{"formula": "Tl₂Bi₂USe₆", "sg": "No. 12", "xc": "r²SCAN+rVV10", "U–Se nearest-neighbor distance [Å]": 2.85, "Bi–Se nearest-neighbor distance [Å]": 2.93, "Tl–Se nearest-neighbor distance [Å]": 3.25}
{"formula": "ZrRhCuGa", "sg": "No. 216", "xc": "r2SCAN meta-GGA", "Rh–Ga nearest-neighbor distance [Å]": 2.71, "Zr–Cu nearest-neighbor distance [Å]": 2.71, "Zr–Rh nearest-neighbor distance [Å]": 2.71}
{"formula": "(NH₄)₂Pt(C₂O₄)₂·2H₂O", "sg": "No. 14", "xc": "r²SCAN+rVV10", "H–O nearest-neighbor distance [Å]": 0.97, "N–H nearest-neighbor distance [Å]": 1.03, "C–O nearest-neighbor distance [Å]": 1.22, "Pt–O nearest-neighbor distance [Å]": 2.01}
{"formula": "ThPu2O6", "sg": "P-3m1", "xc": "r²SCAN+U", "Pu–O nearest-neighbor distance [Å]": 2.35, "Th–O nearest-neighbor distance [Å]": 2.38}
{"formula": "Cs₂HgPo", "sg": "No. 225", "xc": "r²SCAN+rVV10", "Cs–Hg nearest-neighbor distance [Å]": 3.89, "Cs–Po nearest-neighbor distance [Å]": 3.89}
{"formula": "C5H4BrClCuN", "sg": "P21/c", "xc": "r²SCAN+rVV10", "H–C nearest-neighbor distance [Å]": 1.08, "N–C nearest-neighbor distance [Å]": 1.34, "smallest carbon–carbon separation d_min [Å]": 1.38, "C–Cl nearest-neighbor distance [Å]": 1.73, "N–Cu nearest-neighbor distance [Å]": 1.99, "Cu–Br nearest-neighbor distance [Å]": 2.46}
{"formula": "SrTaO₂N", "sg": "No. 7", "xc": "r2SCAN meta-GGA", "Ta–N nearest-neighbor distance [Å]": 1.89, "Ta–O nearest-neighbor distance [Å]": 2.00, "Sr–O nearest-neighbor distance [Å]": 2.54}
{"formula": "TlAgIrF₆", "sg": "No. 5", "xc": "r2SCAN meta-GGA", "Ir–F nearest-neighbor distance [Å]": 1.93, "Ag–F nearest-neighbor distance [Å]": 2.40, "Tl–F nearest-neighbor distance [Å]": 2.71}